Calculated properties

formula & system & theory & remark & result \\
\hline
organosilicate glass (SiCOH) with CH3/Si = 2/3 (Si27C18O45H54 model) & one Ne atom, at one cell's lowest site, centred 2.35 Å from the nearest atom of the undisturbed glass, closest contact Ne to H 2.49 Å, at rest & r²SCAN+rVV10 & the glass is a bond-switching model & harmonic vibrational frequency of the guest's highest mode with the glass atoms frozen 100 cm-1; guest harm. vib. freq. (2nd highest, glass fixed) 70 cm-1; harmonic wavenumber ν̃ of the 3rd highest guest mode in a rigid glass matrix 60 cm-1 \\
sp²-bonded amorphous phase of BN & one NH3 molecule, at one cell's bottleneck, in a ring of 6 B and 6 N atoms, centred 1.88 Å from the nearest atom of the undisturbed glass, closest contact H to N 1.82 Å, at the transition state & r²SCAN+rVV10 & the glass is a bond-switching model; for the intact gas, which may also react with the glass; a lower path may be missing & 7th highest harmonic vibrational wavenumber of the guest in the rigid glass 760 cm-1; 8th highest harmonic vibrational wavenumber of the guest in the rigid glass 680 cm-1; 9th highest harmonic vibrational wavenumber of the guest in the rigid glass 540 cm-1; 10th highest harmonic vibrational wavenumber of the guest in the rigid glass 410 cm-1; 11th highest harmonic vibrational wavenumber of the guest in the rigid glass 370 cm-1 \\
amorphous phase of Ta2O5 & one Ar atom, at one cell's lowest site, centred 2.51 Å from the nearest atom of the undisturbed glass, closest contact Ar to O 2.74 Å, at rest & r²SCAN+rVV10 & a learned potential made the glass & harmonic vibrational frequency of the guest's highest mode with the glass atoms frozen 180 cm-1; guest harm. vib. freq. (2nd highest, glass fixed) 140 cm-1; harmonic wavenumber ν̃ of the 3rd highest guest mode in a rigid glass matrix 90 cm-1 \\
amorphous phase of Al2O3 & one Kr atom, at one cell's lowest site, centred 0.66 Å from the nearest atom of the undisturbed glass, closest contact Kr to O 2.94 Å, at rest & r²SCAN+rVV10 & a learned potential made the glass; bonds of the glass change & harmonic vibrational frequency of the guest's highest mode with the glass atoms frozen 120 cm-1; guest harm. vib. freq. (2nd highest, glass fixed) 110 cm-1; harmonic wavenumber ν̃ of the 3rd highest guest mode in a rigid glass matrix 80 cm-1 \\
a-SiBCN containing 8 at.% H (Si28B24N54C8H10 cell) & one Ar atom, at one cell's bottleneck, in a ring of 4 Si, 3 B and 7 N atoms, centred 1.73 Å from the nearest atom of the undisturbed glass, closest contact Ar to H 2.07 Å, at the transition state & r²SCAN+rVV10 & the glass is a bond-switching model & harmonic vibrational frequency of the guest's highest mode with the glass atoms frozen 390 cm-1; guest harm. vib. freq. (2nd highest, glass fixed) 260 cm-1 \\
non-crystalline SiCN hydrogenated to 21 at.% H (cell formula Si46N32C26H28) & one NH3 molecule, at one cell's bottleneck, in a ring of 7 Si, 5 C and 2 N atoms, centred 1.05 Å from the nearest atom of the undisturbed glass, closest contact H to H 1.61 Å, at the transition state & r²SCAN+rVV10 & the glass is a bond-switching model; for the intact gas, which may also react with the glass; one of the path's saddles is unconfirmed, so the barrier may be too low; a lower path may be missing & 7th highest harmonic vibrational wavenumber of the guest in the rigid glass 670 cm-1; 8th highest harmonic vibrational wavenumber of the guest in the rigid glass 540 cm-1; 9th highest harmonic vibrational wavenumber of the guest in the rigid glass 430 cm-1; 10th highest harmonic vibrational wavenumber of the guest in the rigid glass 320 cm-1; 11th highest harmonic vibrational wavenumber of the guest in the rigid glass 280 cm-1 \\
amorphous Al3O3N & one Ar atom, at one cell's bottleneck, in a ring of 7 Al, 2 N and 5 O atoms, centred 0.81 Å from the nearest atom of the undisturbed glass, closest contact Ar to Al 2.39 Å, at the transition state & r²SCAN+rVV10 & a learned potential made the glass; bonds of the glass change; a lower path may be missing & harmonic vibrational frequency of the guest's highest mode with the glass atoms frozen 330 cm-1; guest harm. vib. freq. (2nd highest, glass fixed) 200 cm-1 \\
amorphous phase of GeS2 & one Ar atom, at one cell's lowest site, centred 3.35 Å from the nearest atom of the undisturbed glass, closest contact Ar to S 3.40 Å, at rest & r²SCAN+rVV10 & a learned potential made the glass & harmonic vibrational frequency of the guest's highest mode with the glass atoms frozen 90 cm-1; guest harm. vib. freq. (2nd highest, glass fixed) 60 cm-1; harmonic wavenumber ν̃ of the 3rd highest guest mode in a rigid glass matrix 40 cm-1 \\
amorphous SiO2 & one CO2 molecule, at one cell's lowest site, centred 3.17 Å from the nearest atom of the undisturbed glass, closest contact O to O 3.04 Å, at rest & r²SCAN+rVV10 & a learned potential made the glass & harmonic vibrational frequency of the guest's highest mode with the glass atoms frozen 2410 cm-1; guest harm. vib. freq. (2nd highest, glass fixed) 1350 cm-1; harmonic wavenumber ν̃ of the 3rd highest guest mode in a rigid glass matrix 640 cm-1; 4th highest harmonic vibrational wavenumber of the guest in the rigid glass 640 cm-1; 5th highest harmonic vibrational wavenumber of the guest in the rigid glass 110 cm-1; 6th highest harmonic vibrational wavenumber of the guest in the rigid glass 60 cm-1 \\
phosphosilicate glass with one P to eight Si (modelled as Si32P4O74) & one CO2 molecule, at one cell's bottleneck, in a ring of 7 Si, 1 P and 8 O atoms, centred 2.04 Å from the nearest atom of the undisturbed glass, closest contact C to O 2.48 Å, at the transition state & r²SCAN+rVV10 & the glass is a bond-switching model & 7th highest harmonic vibrational wavenumber of the guest in the rigid glass 150 cm-1; 8th highest harmonic vibrational wavenumber of the guest in the rigid glass 120 cm-1 \\
amorphous Si2N2O & one triplet O2 molecule, at one cell's bottleneck, in a ring of 6 Si, 5 N and 1 O atoms, centred 1.85 Å from the nearest atom of the undisturbed glass, closest contact O to N 2.36 Å, at the transition state & r²SCAN+rVV10 & a learned potential made the glass; the search can miss sites where the gas takes an electron or reacts; for the intact gas, which may also react with the glass & harmonic vibrational frequency of the guest's highest mode with the glass atoms frozen 1460 cm-1; guest harm. vib. freq. (2nd highest, glass fixed) 380 cm-1; harmonic wavenumber ν̃ of the 3rd highest guest mode in a rigid glass matrix 310 cm-1; 4th highest harmonic vibrational wavenumber of the guest in the rigid glass 220 cm-1; 5th highest harmonic vibrational wavenumber of the guest in the rigid glass 180 cm-1 \\
C96H54 model of a-C:H at 36 at% H & one NO molecule, at one cell's bottleneck, in a ring of 26 C atoms, centred 1.38 Å from the nearest atom of the undisturbed glass, closest contact N to H 1.56 Å, at the transition state & r²SCAN+rVV10 & the glass is a bond-switching model; the search can miss sites where the gas takes an electron or reacts; the barrier is only a lower bound for its path & harmonic vibrational frequency of the guest's highest mode with the glass atoms frozen 1780 cm-1; guest harm. vib. freq. (2nd highest, glass fixed) 450 cm-1; harmonic wavenumber ν̃ of the 3rd highest guest mode in a rigid glass matrix 330 cm-1; 4th highest harmonic vibrational wavenumber of the guest in the rigid glass 230 cm-1; 5th highest harmonic vibrational wavenumber of the guest in the rigid glass 210 cm-1 \\